First-principles data

Formula & Space group & Case & Method & Remark & Hole eff. mass (directional harmonic avg.) [m₀] \\
\hline
AlAs$_{2}$Ga$_{2}$P & No. 44 & +1% (001) biaxial strain & mBJ & - & 0.248 \\
bismuth sulfide & - & isolated sheet, uniaxial strain of +6% parallel to the shortest primitive vector, no Poisson relaxation & LDA & doubtful & 0.640 \\
ScCuS2 & P3m1 & - & PBEsol & - & 0.467 \\
barium iron tantalate & No. 225 & - & PBE & doubtful: the gap is so narrow that the bands may be inverted & 0.708 \\
h-BN & P63/mmc & -2.25% biaxial strain in the (0001) plane & r2SCAN & doubtful & 0.947 \\
BrCl$_{5}$Cs$_{2}$Tl$_{2}$ & No. 107 & ε_[100] = -1.2%, uniaxial & PBEsol & doubtful & 0.545 \\
GaAl5As6 & Pmm2 & -1.5% biaxial strain in the (001) plane & PBE+D4 & - & 0.204 \\
Si2CO6 & C2 & - & r2SCAN & - & 2.774 \\
AlInO$_{3}$ & No. 167 & - & PBEsol & - & 1.713 \\
HfSSe & - & isolated sheet & PBE & - & 0.211 \\
As$_{3}$Ga$_{4}$P & No. 38 & - & PBEsol & - & 0.105 \\
Al$_{5}$GaP$_{6}$ & No. 8 & (100)-plane biaxial strain: +3%, cell clamped out of plane & GLLB-SC & - & 0.389 \\